Q: What does rev-vdW-DF2 give for the band of the antisymmetric C-H stretch of CH3 bonded to C (2 modes per cell) at the reacting site after the step (O)2Hf(NEtMe)2* + H2O → (O)2Hf(NEtMe)(OH)* + HNEtMe (earlier: Hf(NEtMe)4 binds at O-H and loses NEtMe as HNEtMe, then the grafted group loses NEtMe as HNEtMe to another O-H) on amorphous SiO2 with 4.1 OH/nm² (1.5 nm² supercell) (remark: one small patch, and a learned potential made the glass; the product may have lower forms)?
A: The average length of the stretching bonds is 1.101 Å.